Computed values

Compound; Space group; Method; States at Fermi level with spin-orbit coupling [per eV per atom]
PtAuSn2; Pmmn; DFT (r2SCAN); 0.36
Ba2Sr6RhIr; Fm-3m; DFT (r2SCAN); 0.48
Pt2Ag3; R-3m; DFT (r2SCAN); 0.38
ThAu2Ge2; I4/mmm; DFT (r2SCAN); 0.30